Task: estimate the LDA result for ZnAl4As4S (space group R3m) (-3.6% biaxial strain in the (0001) plane).
Answer: m_e* 0.33 m_e